Simulation summary

[HSE06] InAl2SbAs2(100) in Imm2, orthorhombic, 6.3 Å thick layer: calculated minimum direct band gap = 1.063 eV